Calculated properties

1. OsRbCsO4 (100) (I-4), 16.6 Å thick film: HSEsol+SOC calculated smallest direct gap 2.269 eV
2. calcium zirconium trioxide (R3c): HSEsol calculated smallest direct gap 6.091 eV
3. In4PAs3 (010) (Pmn2_1), 17.1 Å thick film: HISS calculated smallest direct gap 1.465 eV
4. barite-type barium chromate(VI), (100) face, 4.5 Å thick film: HSEsol calculated smallest direct gap 4.581 eV; vs measured: bulk BaCrO4 (Pnma): band gap = 2.6 eV